| compound | space group | system | theory | electron binding energy with the Fermi level taken as zero [eV] | ΔBE [eV] | ΔBE (initial-state contribution) [eV] | screening contribution to the core-level shift [eV] |
|---|---|---|---|---|---|---|---|
| cubic SrVO3 | Pm-3m | V 2p core level, reference: vanadium, in space group 229 | r2SCAN | 514.57 | 2.47 | 2.41 | 0.05 |